Simulation summary

CdRh₂S₄(111) (space group Fd-3m) by r2SCAN -> E_surf 1.06 J/m²
ThSi (space group I41/amd), (001) surface by r²SCAN+rVV10 -> E_surf 1.37 J/m²
CuMg₃AlTe₅(01-16) (space group P3m1) by r²SCAN+rVV10 (remark: may be polar) -> E_surf 0.51 J/m²
Li4Mg3Zn9In4S20 (space group P1), (1-12) surface by r²SCAN+rVV10 -> E_surf 0.73 J/m²
BaAgZnAlTe₄(301) (space group I-4) by r²SCAN+rVV10 (remark: perhaps lowered by a distortion) -> E_surf 0.45 J/m²
HgZnBeTe₃(100) (space group Pmn2₁) by r²SCAN+rVV10 -> E_surf 0.35 J/m²
Ba₄SrGe₃(102) (space group I4/mcm) by PBEsol -> E_surf 0.55 J/m²
Ti₂Ni₄Pd₅Al(100) (space group P4/mmm), spin-unpolarized by LDA -> E_surf 2.53 J/m²
Ag2InAlO4 (space group P-3m1), (10-10) surface by r2SCAN -> E_surf 0.58 J/m²
AcSn₃(001) (space group I4/mmm) by r2SCAN -> E_surf 0.51 J/m²
ScZr₂N₄(100) (space group I-42d) by r2SCAN -> E_surf 1.02 J/m²
Hf₂Zn₂GeSi(011) (space group Pmn2₁) by r2SCAN -> E_surf 1.37 J/m²
Co₅Ni₂(421) (space group C2/m) by r2SCAN -> E_surf 2.63 J/m²
epsilon-FeSi (space group P213), (201) surface by r2SCAN -> E_surf 2.13 J/m²
Ta5PtZn2 (space group P-4m2), (221) surface by r2SCAN -> E_surf 2.35 J/m²
La2Ir5Ga2 (space group R-3m), (10-11) surface by r2SCAN -> E_surf 1.74 J/m²
LuCuZnSe₃(10-17) (space group R3m) by r2SCAN -> E_surf 0.49 J/m²
CuHgSeBr (space group Pmma), (011) surface by r²SCAN+rVV10 -> E_surf 0.32 J/m²
Y₄BiS₂(012) (space group Cmcm) by r²SCAN+rVV10 -> E_surf 1.08 J/m²
KTaSeS (space group P63mc), (10-11) surface by r²SCAN+rVV10 (remark: may be polar) -> E_surf 0.97 J/m²
Ba₃PtO₄(213) (space group I4/mmm) by r2SCAN (remark: may be polar) -> E_surf 0.79 J/m²
Sc₂RuAl(331) (space group Fm-3m) by r2SCAN -> E_surf 1.63 J/m²
RhIrP(100) (space group P4/nmm) by r2SCAN -> E_surf 1.96 J/m²
RePt₄(110) (space group I4/m) by r2SCAN -> E_surf 2.43 J/m²
Cs₁₂Ag₅BiCuTa₅Te₂₄(011) (space group F222) by r²SCAN+rVV10 -> E_surf 0.24 J/m²
Gd₅IrSb₄(100) (space group I4/m) by r²SCAN+rVV10 -> E_surf 0.96 J/m²
Nb3Co3CuInSn2 (space group Imm2), (051) surface, no spin by r2SCAN (remark: may be polar) -> E_surf 2.11 J/m²
TiV₂Tc₂(110) (space group P4/mmm) by r2SCAN -> E_surf 2.87 J/m²
AuReN₂(10-10) (space group P6₃/mmc) by PBEsol -> E_surf 2.25 J/m²
RbScAl4CTeSe5 (space group Cm), (20-1) surface by r2SCAN -> E_surf 0.61 J/m²
Cu₂HgSnSe₃S(001) (space group Cm) by r2SCAN -> E_surf 0.29 J/m²
V6TcRu (space group I4/mmm), (001) surface by r2SCAN -> E_surf 3.62 J/m²